DFT results

AlN(10-10), with one NH2 on each top Al and one H on each top N, after replacing 2.2 NH2 per nm² by F, 0.93 nm² cell
functional: r2SCAN+rVV10
mean Bader charge of added F bonded to 1 Al: -0.90 e
r(F-Al), average bond length for added F atoms bonded to 1 Al: 1.689 angstrom

initially bare cubic TaN(100), after adsorbing 15.6 Cl per nm², 0.77 nm² cell
functional: r2SCAN+rVV10
remark: a rebuilt layer, which a real surface needn't reach; r2SCAN+rVV10's magnetism here may be an artefact; the slab may be too thin; the starting surface has a lower form
mean atoms-in-molecules (AIM) charge on added Cl attached to 2 Ta and sitting more than 0.6 Å below the highest of them: -0.66 e
d_avg(Cl–Ta) for introduced Cl bound to 2 Ta (the highest of them more than 0.6 Å above that Cl): 2.490 angstrom